Computed values

Within PBEsol, orthorhombic Na2Ga2SeTe3 in Fmm2 is found to have an electron effective mass of 0.23 m_e.
tetragonal Ba2PbGe2O7 in I4/mmm (at 10 GPa) was studied in r2SCAN, where its electron effective mass equals 0.52 m_e.